DFT results

[DFT (r2SCAN)] As-for-Si substitution at the (131) twin interface in TiSi2 with the C54 structure, occupying the Si site 0.4 Å away from the GB plane, solute areal density 1/(0.73 nm²), shortest axis a, longest axis c (remark: not checked against measurements): segregation energy E_seg (zero: solute substituting in bulk TiSi2, negative: bound) = -0.02 eV